linear response in r2SCAN predicts that La₂Ni₂Cd₃ in Cmmm has an electron-phonon mass enhancement parameter λ of 0.69.
r2SCAN+U predicts that CaNb₄VO₁₂ in P1 has an E_f of -2.98 eV atom⁻¹.
r2SCAN+rVV10 predicts that AgHgSI in P2₁2₁2₁ has a net magnetic moment μ of 0.00 μB/atom.
r2SCANh predicts that PZT 40/60 in Pmm2 has an electronic dielectric constant of 5.50, a lowest zone-center optical phonon frequency of 10 cm-1 and a frequency of the highest optical mode at the Γ point (LO–TO splitting included) of 839 cm-1.